First-principles data

Formula, Symmetry, Case, Theory, Result
Nb, No. 229, "substitutional Ru (Nb site) at the 1/2⟨111⟩ dislocation of edge character, dislocation with b = 1/2⟨111⟩ lying along ⟨112⟩ in the (110) slip plane, defect–image distance 8.0 Å along the line", PBEsol, shortest interatomic distance to Ru in the bulk crystal 2.78 Å; Löwdin atomic charge on Ru (bulk) 0.14 e
Si, Fd-3m, "Ru on Si's site at the perfect screw dislocation, Burgers vector 1/2⟨110⟩, line along ⟨110⟩, core structure: glide set, reconstructed with a double period, one defect per 15.4 Å of line", r2SCAN, "distance between ruthenium and its closest atom in the bulk, charge 0 2.31 Å; Löwdin atomic charge on Ru in the bulk (q = 0) 0.07 e; bulk defect relaxation volume (q = 0) -2.9 Å³"